Simulation summary

| Compound | Space group | Theory | Result |
|---|---|---|---|
| Mn3MgTe4 | No. 115 | r²SCAN+rVV10 | largest magnetic moment from the spin density integrated over an atomic sphere 4.35 Bohr magnetons |
| K3LiMo2O8 | P-3m1 | HSE | computed direct gap Eg^dir 6.01 eV; computed E_gap with SO coupling 5.94 eV |